1. clean amorphous HfO₂ after addition of HCl at 2.5 nm⁻², recoil ejection of Hf from the surface, kick along the outward normal to the Hf atom, which has 5 Hf-O and 2 Hf-Cl bonds to the surface and lies 1.56 Å below the highest atom, 1.19 nm² cell at 0 K, one trajectory after a recoil of 19.06 eV, the departing fragment being the kicked atoms with any ligands that hung on them, less any that have broken away: r2SCAN molecular dynamics (remark: may be off, as the trajectory didn't conserve energy well; a learned potential made the glass) fragment magnetic moment from atomic-sphere integration, t = 131.8 fs 0.00 μ_B, fragment magnetic moment from atomic-sphere integration, t = 185.8 fs 0.00 μ_B, fragment magnetic moment from atomic-sphere integration, t = 230.8 fs 0.00 μ_B, fragment magnetic moment from atomic-sphere integration, t = 263.33 fs 0.00 μ_B, fragment magnetic moment from atomic-sphere integration, t = 305.67 fs 0.00 μ_B